DFT results

At the CHGNet 0.3.0 (machine-learned potential) level, kesterite AgCuS₄SnZn shows a mean atomic volume of 21.9 Å³ per atom. At the r2SCAN meta-GGA level, intermetallic FeCo₄Mn [#191] (ε_[0001] = -1.2%, uniaxial) (remark: doubtful) shows a mean atomic volume of 11.6 Å³ per atom.